Simulation summary

At the DFT-r2SCAN level, monoclinic K4Cu3O6 (#12) shows a NN Cu–O separation of 1.84 angstrom and a NN K–O separation of 2.65 angstrom.

According to DFT-r2SCAN, tetragonal BaIr4Ge6 (#121) has a mean Bader charge on barium atoms of 1.24 e, a mean Bader charge on iridium atoms of -0.83 e and a mean Bader charge on germanium atoms of 0.35 e.